Calculated properties

Calculations on C2BiO3 in C2/m ((100) biaxial strain, ε_∥ = -2.4%, ε_⊥ = 0) with G0W0+BSE yield a binding energy E_b of the lowest-energy direct exciton of 1.469 eV and a RI at 589 nm (incl. excitons) of 2.206.

Calculations on NaLiAl2Te4 in I-4 with r2SCAN meta-GGA yield a D_calc of 3.811 g/cm3, an average nearest-neighbor distance of 2.704 angstrom, a lattice parameter along the a axis of 6.759 angstrom, a cell length c of 11.34 angstrom and a mean distance between the aluminum site and the 4 closest atoms of 2.626 angstrom.